hydroxylated α-quartz SiO₂(0001) (9.7 geminal silanols/nm²), etch step (*O)2SiF2 + HCl(g) + H2O(g) → (*O)SiClF2 + *OH + H2O(g) (HCl breaking the Si-O back bond, with H2O as the proton's relay), 1.44 nm² cell
functional: HSE06-D3(BJ)//r²SCAN+rVV10 with a CCSD(T) cluster correction
remark: not checked against measurements; a better way to the gas may need less
desorption energy of the gas-phase product: 0.54 eV